Simulation summary

Compound  Space group  Functional  ΔEf [eV/atom]
LaTi₃NbN₅  Pmmn, #59  r2SCAN  -1.64
Ta19O20  Cmmm  r2SCAN  -2.22
InSnF₅  C2/c, #15  HSEsol  -2.48
BeSi4O9  Ccc2  PBE0  -2.89
Th₂ZrN₃  P3̄m1, #164  r2SCAN  -1.74
alpha-BaB₂O₄  -  r2SCAN  -2.90
NaLiBe3O4  I4/m  r2SCAN  -2.58
Rb₁₂Zn₁₇GeS₂₄  C2, #5  r2SCAN  -1.11
TlDy₂InSe₄  R3̄m, #166  r2SCAN+rVV10  -1.55
BaMgPt  P4/nmm, #129  r2SCAN  -0.75
Ba₂Pr₂Bi₃  R3̄m, #166  r2SCAN+rVV10  -1.03
Na₃Y₄AgSe₄S₄  C2/m, #12  r2SCAN  -1.91